* monoclinic LaO6V2Y [P2_1/m]: r2SCAN mass per unit volume 6.05 g/cm3, E_hull (compound itself excluded from the hull) 14 meV per atom, E_coh 6.72 eV atom⁻¹
* CuAlTe2 [P21/c]: r2SCAN+rVV10 mass per unit volume 5.12 g/cm3, E_coh 3.56 eV atom⁻¹; vs expt.: CuAlTe2 (chalcopyrite, I-42d): density 5.5 g/cm³
* Ti2NbAl3 [Cmmm]: r2SCAN mass per unit volume 4.60 g/cm3, E_hull (compound itself excluded from the hull) 2 meV per atom, E_coh 4.86 eV atom⁻¹, D(EF) 0.60 per eV per atom
* hexagonal Ge2N3Ta4 [P-6m2]: r2SCAN mass per unit volume 13.02 g/cm3, E_hull (compound itself excluded from the hull) 212 meV per atom, E_coh 6.76 eV atom⁻¹, D(EF) 0.23 per eV per atom
* hexagonal CCaLa2O6 [P-62m]: r2SCAN mass per unit volume 4.76 g/cm3, E_hull (compound itself excluded from the hull) 56 meV per atom, E_coh 6.49 eV atom⁻¹
* Ruddlesden–Popper Cl2Cs2I2Sn [I4/mmm]: r2SCAN+rVV10 mass per unit volume 4.06 g/cm3, E_hull (compound itself excluded from the hull) -8 meV per atom, E_coh 3.11 eV atom⁻¹
* trigonal B8InSbZr5 [P3m1]: r2SCAN+rVV10 mass per unit volume 6.70 g/cm3, E_coh 6.63 eV atom⁻¹, D(EF) 0.155 per eV per atom
* GeW2O6 [P42/mnm]: r2SCAN mass per unit volume 9.40 g/cm3, E_coh 6.07 eV atom⁻¹, D(EF) 0.077 per eV per atom
* monoclinic AcNbO4 [P2/c]: r2SCAN+rVV10 mass per unit volume 7.28 g/cm3, E_hull (compound itself excluded from the hull) 17 meV per atom, E_coh 7.12 eV atom⁻¹
* orthorhombic CdHgP4 [F222]: r2SCAN+rVV10 mass per unit volume 5.48 g/cm3, E_hull (compound itself excluded from the hull) 42 meV per atom, E_coh 2.78 eV atom⁻¹
* TiGe2O4 [P42/mbc]: r2SCAN mass per unit volume 4.42 g/cm3, E_hull (compound itself excluded from the hull) 89 meV per atom, E_coh 5.52 eV atom⁻¹
* tetragonal AlNaSi [P4/nmm]: r2SCAN mass per unit volume 2.10 g/cm3, E_hull (compound itself excluded from the hull) -102 meV per atom, E_coh 3.26 eV atom⁻¹, D(EF) 0.13 per eV per atom
* orthorhombic BeMg2Te4Zn [Pmn2_1]: r2SCAN+rVV10 mass per unit volume 4.52 g/cm3, E_hull (compound itself excluded from the hull) 36 meV per atom, E_coh 3.13 eV atom⁻¹
* rhombohedral Ge31Se24TcTe8 [R3m]: r2SCAN+rVV10 mass per unit volume 5.63 g/cm3, E_hull (compound itself excluded from the hull) 102 meV per atom, E_coh 3.51 eV atom⁻¹, D(EF) 0.00 per eV per atom
* In2GeTe [P-4m2]: r2SCAN+rVV10 mass per unit volume 5.55 g/cm3, E_hull (compound itself excluded from the hull) 18 meV per atom, E_coh 3.17 eV atom⁻¹
* CuAl4Ge4P7 [F-43m]: r2SCAN+rVV10 mass per unit volume 3.44 g/cm3, E_coh 4.09 eV atom⁻¹
* tetragonal Mg2O3Zn [I4/mmm]: r2SCAN mass per unit volume 4.75 g/cm3, E_hull (compound itself excluded from the hull) 32 meV per atom, E_coh 4.73 eV atom⁻¹
* triclinic Ir20Y23 [P-1]: r2SCAN mass per unit volume 10.74 g/cm3, E_hull (compound itself excluded from the hull) 18 meV per atom, E_coh 6.37 eV atom⁻¹, D(EF) 0.37 per eV per atom
* hexagonal Be4NaO7Ta [P6_3mc]: r2SCAN mass per unit volume 5.12 g/cm3, E_hull (compound itself excluded from the hull) 15 meV per atom, E_coh 6.33 eV atom⁻¹
* monoclinic Ge2O7Rb2Si [P2_1]: r2SCAN+rVV10 mass per unit volume 4.01 g/cm3, E_hull (compound itself excluded from the hull) 42 meV per atom, E_coh 5.11 eV atom⁻¹
* orthorhombic BaKO6PdTa [Pnnm]: r2SCAN+rVV10 mass per unit volume 7.05 g/cm3, E_hull (compound itself excluded from the hull) -6 meV per atom, E_coh 5.66 eV atom⁻¹
* trigonal As5Au2CsGe2La8Te2 [P-3m1]: r2SCAN+rVV10 mass per unit volume 6.53 g/cm3, E_hull (compound itself excluded from the hull) 86 meV per atom, E_coh 5.01 eV atom⁻¹, D(EF) 0.19 per eV per atom
* monoclinic Ca4O16Ta3Ti2Tl [P2_1/c]: r2SCAN mass per unit volume 6.24 g/cm3, E_hull (compound itself excluded from the hull) 17 meV per atom, E_coh 6.62 eV atom⁻¹
* Ta8Hg2Zn2C7 [P-3m1]: r2SCAN mass per unit volume 13.74 g/cm3, E_coh 6.88 eV atom⁻¹, D(EF) 0.274 per eV per atom